Computed values

With r²SCAN, we obtain for Cr on Al's site in Al7BN8 (space group Cm) (an ordered alloy, on the 4b site with 4 N neighbours at a mean 1.90 Å) (remark: this charge state isn't settled) a closest chromium–nitrogen distance, charge state -2 of 2.06 Å and a chromium displacement from the lattice site in the -2 charge state of 0.35 Å.